r2SCAN gives tetragonal PdAg<sub>4</sub>Au<sub>4</sub> [I4/mmm, No. 139] a shear modulus of 30.0 GPa, a Young's modulus of 83.5 GPa, a Poisson ratio of 0.39, a density of 14.3 g/cm³, a hydrostatic bulk modulus of 132 GPa and a universal anisotropy index of 1.2. r2SCAN gives Sr2PdIn8 [P4/mmm] a mean Bader charge (Sr) of 1.24 e, a mean Bader charge (Pd) of -0.89 e and a mean Bader charge (In) of -0.20 e.